Calculated properties

Formula & System & Functional & Remark & G_rel of the reactant complex (RC) at 25 °C, with the infinitely separated reactants set to zero [kJ mol⁻¹] & Gibbs energy of the first transition state relative to the separated reactants (Ge-O forms, Ge-Ge breaks and 3 H transfers, 25 °C) [kJ/mol] & Gibbs free energy change from the separated reactants to the bond-cleaved intermediate bearing a new group on the central atom at 25 °C [kJ mol⁻¹] & Gibbs free energy of TS2 (2 H transfers) relative to the separated reactants at 25 °C [kJ mol⁻¹] & G_rel of the product complex (25 °C, reference: infinitely separated reactants) [kJ mol⁻¹] \\
\hline
the aqueous cleavage of the Ge-Ge bond of Ge(GeH3)(OH)2-GeH3 (a cluster model of germanium) by water (helped by HF) & 3 further explicit waters, etchant at 1 mol/L, direct path with no adduct & LC-ωPBE-D3(BJ)/SMD//B3LYP-D4 & this method missed its lab check & 18.2 & 158.3 & 153.4 & 160.6 & 11.8 \\